low-density a-InGaZnO4 (ρ = 5.53 g/cm³), Zn atom (neighbours O at 1.95 and 2.02 Å; H at 1.75 Å; nearest metal In at 2.54 Å; 1.55 Å from the defect) at an O vacancy holding one H (charge -1; as H on metal; the missing O was bonded to 2 In, 1 Ga and 1 Zn; nearest metals Zn at 1.6 Å, In at 2.0 Å, In at 2.7 Å, Ga at 3.3 Å and Zn at 3.4 Å)
functional: HSE06 ΔSCF on r2SCAN geometries
remark: not checked against measurements; a learned potential made the glass; metals trap two of the electrons, and in HSE06 such forms are almost never as stable as charge +1; includes a lasting rearrangement of the glass; without the cell's charged background, about 0.2 eV higher per unit of positive charge
core-level Zn 2p binding-energy shift (relative to its element's mean in the defect-free film): 0.20 eV